Simulation summary

crystal	symmetry	system	experiment	functional	remark	result
MgZn3Te4	P-43m	-	-	MACE-MPA-0+D3(BJ) (machine-learned potential)	-	volume per atom 29.8 A^3/atom
BaAsF	Cmcm	biaxially strained by +2% in the (001) plane, cell otherwise fixed	-	DFT-LDA	-	calculated band-gap energy 0.00 eV
Mg3ZnSe4	P-43m	-	-	AM05	-	C44 25.41 GPa; isotropic Poisson ratio (VRH) 0.338; polycrystalline P-wave velocity 4.460 km s⁻¹; transverse elastic wave velocity in the polycrystal 2.206 km s⁻¹; elastic Debye temperature θD 250.7 K
Ga2Ge	C2/m	-	-	DFT (PBEsol)	doubtful: the cells may differ in a second way, such as a distortion that only some of them made, so their differences needn't come from the stated change	volume per atom 18.1 A^3/atom
AlB3N4	P-4m2	ε_biax = +3.6% in the (001) plane	-	r2SCAN meta-GGA	-	volume per atom 7.3 A^3/atom
SrSiAs2	I-42d	-	-	HISS	-	bulk modulus B 52 GPa
rock-salt BaO	Fm-3m	at 2 GPa	BaO (rocksalt, Fm-3m) at ambient pressure: band gap 4.0 eV	r2SCAN meta-GGA	-	calculated band-gap energy 2.29 eV
YGa2AlN4	Pmm2	-	-	HSE06 hybrid DFT	-	calculated min. direct gap 3.279 eV
ZnSiN2	R-3m	+1% uniaxial deformation along [11-20], cell otherwise fixed	-	rMS-RPBEl	-	E(ε) − E(0) 1.320 meV/atom; uniaxial stress (tension positive) 4.608 GPa
Sr2TeBr2	P-3m1	-	-	PET-OMat-S+D3(BJ) (machine-learned potential)	-	volume per atom 35.5 A^3/atom
ordered Zn0.5Hg0.5S	P3m1	constrained to the ZnHgSe2 lattice	-	DFT (PBEsol)	without LO-TO splitting	top zone-centre optical mode 271 cm^-1
NbRu3	P63/mmc	-	-	MS0	-	density of states within about 0.2 eV of the Fermi energy 1.344 states/eV per atom
K2SrSnS4	I-42m	biaxially strained by -4.5% in the (001) plane, cell otherwise fixed	-	r²SCAN+D3(BJ)	-	static relative permittivity 8.6
Ba2PoTe	P4/mmm	-	-	LDA (VWN)	-	calculated band-gap energy 1.44 eV
Nb2V2CN3	P3m1	-	-	DFT (PBEsol)	-	lowest zone-center optical phonon frequency (negative if imaginary) 136.2 cm^-1; phonon-limited in-plane resistivity ρab at 300 K 33.84 uOhm cm; 300 K lattice-scattering resistivity along c 411.6 uOhm cm; total EPC strength λ 0.533; electron MFP at 300 K 3.200 nm
Nb4Mo	I4/m	ε_biax = -1% in the (001) plane	-	DFT (PBEsol)	-	density of states within about 0.2 eV of the Fermi energy 1.107 states/eV per atom; E(ε) − E(0) 2.490 meV/atom; average of the two in-plane principal stresses (tension taken as positive) -2.682 GPa
Sr4As2N	I4/mmm	-	-	DFT (PBEsol)	doubtful	bulk resistivity at room temperature 64.2 uOhm cm
Cd3SbBr2Cl	Pm	-	-	PBEsol+D3(BJ)	-	electron effective mass m* 0.14 m_0
ordered Cd0.2Zn0.8Se0.4Te0.6	R3m	uniaxial [1-100] strain of -2%	-	DFT (PBEsol)	-	volume per atom 26.5 A^3/atom
MgLaScCd	F-43m	uniaxial [100] strain of +2%	-	SevenNet-0 (machine-learned potential)	-	lowest zone-center optical phonon frequency (negative if imaginary) 73.97 cm^-1
Nb2Pd3	Immm	-3% uniaxial strain along [010]	-	r2SCAN meta-GGA	-	density of states within about 0.2 eV of the Fermi energy 0.688 states/eV per atom; E(ε) − E(0) 7.110 meV/atom; uniaxial stress (tension positive) -4.849 GPa
Rb2LaBiS4	P2/m	-	-	SG4	doubtful: it includes the strain energy of another functional's geometry	formation enthalpy -1.29 eV/atom
zinc-blende BeO	-	P = 4 GPa	BeO (P63mc) at ambient pressure: band gap 10.6 eV	HSE06 hybrid DFT	-	calculated min. direct gap 9.748 eV
K2CdSiSe4	I-42m	-	-	DFT (PBEsol)	doubtful: the cell is unstable against strain in DFT	C11 32.30 GPa; C12 28.45 GPa; C13 20.62 GPa; C33 63.60 GPa; C44 -17.94 GPa